Calculated properties

B occupying Si sites at the coincidence-lattice interface of B20-structured CoSi(001) against Ti-terminated TiN(111), one solute atom per 1.15 nm², with TiN strained 1.5% and -2.4% to fit a 6:15 surface-cell match at 0° rotation by r2SCAN meta-GGA (remark: not checked against measurements; an idealized interface, with no sites tried inside the TiN; the host has moments that may be an artifact; the interface was relaxed in a higher electronic state; the conductor would break within itself first) => solute energy on the TiN fracture surface minus that on a substitutional site in bulk CoSi 1.33 eV